First-principles data

Task: estimate the DFT-r2SCAN result for TaAuAl2 intermetallic (P4/mmm, tetragonal).
Answer: ρλ figure of merit along the worst transport axis 20.2 ×10⁻¹⁶ Ω m²

Q: What does r2SCAN+rVV10 give for MgAu4Bi5 intermetallic (C2/m, monoclinic)?
A: The ρλ figure of merit along the worst transport axis is 37.1 ×10⁻¹⁶ Ω m².

Q: What does DFT-r2SCAN give for Y2Fe3Ni intermetallic (R-3m, rhombohedral)?
A: The ρλ figure of merit along the worst transport axis is 17.9 ×10⁻¹⁶ Ω m² and the spin polarization of the current is 25 %.

Task: estimate the DFT-r2SCAN result for MgPd4Sn (C2/m).
Answer: ρλ figure of merit along the worst transport axis 14.1 ×10⁻¹⁶ Ω m²

Q: What does DFT-r2SCAN give for Ga3Sn intermetallic (Cmcm, orthorhombic)?
A: The ρλ figure of merit along the worst transport axis is 8.52 ×10⁻¹⁶ Ω m².

Task: estimate the DFT-r2SCAN result for Sc2RhAg intermetallic (P4/mmm, tetragonal).
Answer: ρλ figure of merit along the worst transport axis 10.3 ×10⁻¹⁶ Ω m²

Task: estimate the r2SCAN+rVV10 result for BaSrGa intermetallic (I4mm, tetragonal).
Answer: ρλ figure of merit along the worst transport axis 44.2 ×10⁻¹⁶ Ω m² and spin polarization of the current 3 %

Q: What does DFT-r2SCAN give for TaNb4C4 (tantalum niobium carbide) (I4/m, tetragonal)?
A: The ρλ figure of merit along the worst transport axis is 16.9 ×10⁻¹⁶ Ω m².